Compound & Symmetry & experiment & Theory & Remark & net spin moment [μB per atom] \\
\hline
ZnMnF6 & R-3 & saturation moment per atom = 0.359 μB (LiSbF6 type, 4.2 K, magnetization vs 1/H) & HSE06 & the magnetic order is undecided & 0.38 \\
Li$_{2}$TiBr$_{6}$ & R$\bar{3}$ & - & HSE06+D3 & - & 0.00 \\
Ba$_{24}$Mn$_{7}$AlO$_{40}$ & I$\bar{4}$m2 & - & r2SCAN+U & the magnetic order is undecided & 0.06 \\
Y$_{2}$Rh$_{3}$Sn$_{5}$ & Cmc2$_{1}$ & - & r2SCAN & - & 0.00 \\
C4N4Te & P212121 & - & r2SCAN+rVV10 & - & 0.00 \\
Mo$_{11}$OsSi$_{24}$ & P1 & - & r2SCAN & - & 0.00 \\
Pt$_{2}$TiSi & P6$_{3}$/mmc & - & r2SCAN & - & 0.00 \\
Hf$_{2}$ZrSi$_{2}$ & P4/mbm & - & r2SCAN & - & 0.00 \\
Hf$_{4}$NbN$_{5}$ & R3m & - & r2SCAN & - & 0.00 \\
Ag16HgCd7Si8S32 & Cm & - & HSEsol & - & 0.00 \\
Ag$_{3}$BiTe$_{4}$ & I$\bar{4}$2m & - & r2SCAN+rVV10 & - & 0.00 \\
La$_{2}$Ni$_{3}$Ge & R$\bar{3}$m & - & r2SCAN & - & 0.00 \\
Ti$_{7}$Ta(CO$_{3}$)$_{16}$ & P$\bar{1}$ & - & r2SCAN & the magnetic order is undecided & 0.01 \\
A15 V$_{3}$Co & - & - & r2SCAN & - & 0.00 \\
Sn2(PO4)Cl & Ama2 & - & r2SCAN & - & 0.00 \\
Gd2Si & I4/mcm & - & r2SCAN & - & 5.48 \\
Sc31InO32(O2)16 & Cm & - & r2SCAN & - & 0.00 \\
ZrW$_{15}$C$_{16}$ & Fmm2 & - & r2SCAN & - & 0.00 \\
ordered Mg$_{0.2}$Zn$_{0.8}$S & I$\bar{4}$ & - & r2SCAN & - & 0.00 \\
ScCo$_{2}$Si$_{2}$ & I4/mmm & - & r2SCAN & - & 0.00 \\
Ta$_{3}$Ir$_{4}$Al & P4/mmm & - & r2SCAN & - & 0.00 \\
Cu$_{2}$Ni$_{3}$Se$_{8}$ & C2/m & - & r2SCAN+rVV10 & - & 0.00 \\
YSc$_{3}$O$_{6}$ & Ia$\bar{3}$ & - & r2SCAN & - & 0.00 \\
TaPt$_{2}$ & Immm & - & r2SCAN & - & 0.00 \\